We ran r2SCAN on In₄Ga in P4/nbm and found that its imaginary part of the interband dielectric function at 3 eV is 7.5 and its imaginary part of the interband dielectric function at 5 eV is 1.7.
We ran r2SCAN on Sr₂RhPdZn in Imm2 and found that its imaginary part of the interband dielectric function at 3 eV is 9.0 and its imaginary part of the interband dielectric function at 5 eV is 3.5.
When MgRh₂In in Fm3̄m is calculated with r2SCAN, the imaginary part of the interband dielectric function at 3 eV is 9.8 and the imaginary part of the interband dielectric function at 5 eV is 7.1.
We ran r2SCAN on SrCaAl₂ in Amm2 and found that its imaginary part of the interband dielectric function at 3 eV is 6.4 and its imaginary part of the interband dielectric function at 5 eV is 4.9.
We ran r2SCAN on Y4ZrRh5 in P4/mmm and found that its imaginary part of the interband dielectric function at 3 eV is 9.8 and its imaginary part of the interband dielectric function at 5 eV is 9.9.
When Pd₅Al in P6̄2m is calculated with r2SCAN, the imaginary part of the interband dielectric function at 3 eV is 11 and the imaginary part of the interband dielectric function at 5 eV is 5.5.
When CrMn4Co3 in P4/mmm is calculated with r2SCAN, the imaginary part of the interband dielectric function at 0.5 eV is 80, the imaginary part of the interband dielectric function at 0.75 eV is 45, the imaginary part of the interband dielectric function at 1 eV is 30, the imaginary part of the interband dielectric function at 1.25 eV is 26, the imaginary part of the interband dielectric function at 1.5 eV is 23 and the imaginary part of the interband dielectric function at 2 eV is 21.
When La₆GeAs₃Cl₂ in C2/m is calculated with r2SCAN+rVV10, the imaginary part of the interband dielectric function at 3 eV is 8.0 and the imaginary part of the interband dielectric function at 5 eV is 6.4.
We ran r2SCAN on Hf₄RhIr₃ in I4/mmm and found that its imaginary part of the interband dielectric function at 3 eV is 10 and its imaginary part of the interband dielectric function at 5 eV is 13.
We ran r2SCAN on Sc₂Pt₅Al in Pbam and found that its imaginary part of the interband dielectric function at 3 eV is 16 and its imaginary part of the interband dielectric function at 5 eV is 10.
We ran r2SCAN on LaMg₉Rh₃ in C2/m and found that its imaginary part of the interband dielectric function at 0.5 eV is 112, its imaginary part of the interband dielectric function at 0.75 eV is 63, its imaginary part of the interband dielectric function at 1 eV is 44, its imaginary part of the interband dielectric function at 1.25 eV is 27, its imaginary part of the interband dielectric function at 1.5 eV is 18 and its imaginary part of the interband dielectric function at 2 eV is 15.
When MgRhZn₄ in F4̄3m is calculated with r2SCAN, the imaginary part of the interband dielectric function at 0.5 eV is 25, the imaginary part of the interband dielectric function at 0.75 eV is 44, the imaginary part of the interband dielectric function at 1 eV is 20, the imaginary part of the interband dielectric function at 1.25 eV is 12, the imaginary part of the interband dielectric function at 1.5 eV is 13 and the imaginary part of the interband dielectric function at 2 eV is 13.
When Cu7AgAu4 in C2/m is calculated with r2SCAN, the imaginary part of the interband dielectric function at 0.5 eV is 114, the imaginary part of the interband dielectric function at 0.75 eV is 56, the imaginary part of the interband dielectric function at 1 eV is 30, the imaginary part of the interband dielectric function at 1.25 eV is 20, the imaginary part of the interband dielectric function at 1.5 eV is 11 and the imaginary part of the interband dielectric function at 2 eV is 9.8.
When ScZn₄Ga in P6/mmm is calculated with r2SCAN, the imaginary part of the interband dielectric function at 3 eV is 15 and the imaginary part of the interband dielectric function at 5 eV is 7.7.
We ran r2SCAN on Ba₂CaBiO₆ in Fm3̄m and found that its imaginary part of the interband dielectric function at 0.5 eV is 7.0, its imaginary part of the interband dielectric function at 0.75 eV is 1.4, its imaginary part of the interband dielectric function at 1 eV is 0.56, its imaginary part of the interband dielectric function at 1.25 eV is 0.28, its imaginary part of the interband dielectric function at 1.5 eV is 0.50 and its imaginary part of the interband dielectric function at 2 eV is 0.03.
We ran r2SCAN on CaSc₂Ga₃ in P4/mmm and found that its imaginary part of the interband dielectric function at 3 eV is 14 and its imaginary part of the interband dielectric function at 5 eV is 6.7.
When La₂Ir₃ZnSn₄ in P4̄m2 is calculated with r2SCAN, the imaginary part of the interband dielectric function at 0.5 eV is 58, the imaginary part of the interband dielectric function at 0.75 eV is 41, the imaginary part of the interband dielectric function at 1 eV is 27, the imaginary part of the interband dielectric function at 1.25 eV is 27, the imaginary part of the interband dielectric function at 1.5 eV is 17 and the imaginary part of the interband dielectric function at 2 eV is 14.
We ran r2SCAN on Mg2AlSn in P21/m and found that its imaginary part of the interband dielectric function at 3 eV is 18 and its imaginary part of the interband dielectric function at 5 eV is 3.1.
When Hf₄C₂BiS in P6̄m2 is calculated with r2SCAN, the imaginary part of the interband dielectric function at 0.5 eV is 36, the imaginary part of the interband dielectric function at 0.75 eV is 36, the imaginary part of the interband dielectric function at 1 eV is 32, the imaginary part of the interband dielectric function at 1.25 eV is 29, the imaginary part of the interband dielectric function at 1.5 eV is 26 and the imaginary part of the interband dielectric function at 2 eV is 16.
When Mg₃In in I4/mmm is calculated with r2SCAN, the imaginary part of the interband dielectric function at 0.5 eV is 37, the imaginary part of the interband dielectric function at 0.75 eV is 42, the imaginary part of the interband dielectric function at 1 eV is 58, the imaginary part of the interband dielectric function at 1.25 eV is 47, the imaginary part of the interband dielectric function at 1.5 eV is 41 and the imaginary part of the interband dielectric function at 2 eV is 14.
We ran r2SCAN on BaCaMgAu₂ in I4̄m2 and found that its imaginary part of the interband dielectric function at 0.5 eV is 76, its imaginary part of the interband dielectric function at 0.75 eV is 56, its imaginary part of the interband dielectric function at 1 eV is 26, its imaginary part of the interband dielectric function at 1.25 eV is 19, its imaginary part of the interband dielectric function at 1.5 eV is 17 and its imaginary part of the interband dielectric function at 2 eV is 13.
We ran r2SCAN on Sc₂PtAl₃ in P6₃/mmc and found that its imaginary part of the interband dielectric function at 3 eV is 11 and its imaginary part of the interband dielectric function at 5 eV is 12.
We ran r2SCAN on Pd₆ZnAl₅ in Immm and found that its imaginary part of the interband dielectric function at 3 eV is 5.0 and its imaginary part of the interband dielectric function at 5 eV is 5.1.
We ran r2SCAN on Y₃Au₄Zn₇ in C2/m and found that its imaginary part of the interband dielectric function at 3 eV is 9.7 and its imaginary part of the interband dielectric function at 5 eV is 7.7.